First-principles data

La2TcPt3Si4 in No. 115; r²SCAN; real part of the dielectric constant at a wavelength of 633 nm: 2.7; ε_2 at 633 nm: 23
Ho2Ni2Sn in No. 127; r²SCAN; unscreened intraband plasma energy: 4.12 eV; minimum unscreened plasma energy over polarizations: 3.32 eV; lowest volume plasmon energy E_p: 15.08 eV; Q_LSP (−ε′/ε″) at 633 nm: 0.13; α_s (opaque sample): 40 %; fraction of daylight transmitted by a 10-nm-thick film: 25 %